| Compound | System | Functional | Remark | Result |
|---|---|---|---|---|
| sapphire (Al2O3) | carbon–oxygen defect pair (C_Al–O_i), defect charge -3, C1 point symmetry | DFT-r2SCAN | - | mean separation of the defect's carbon atom from 2 neighbouring oxygen atoms 1.258 Å; d_min(O–C) at the defect 1.242 Å; net μ_spin 0 μB |
| m-HfO2 | carbon–lutetium defect pair (C_O–Lu_Hf), charge state +3, 3-fold coordinated O site, C1 symmetry | PBEsol at r2SCAN's lattice | the structure may be metastable in r2SCAN | mean separation of the defect's carbon atom from 2 neighbouring oxygen atoms 1.324 Å |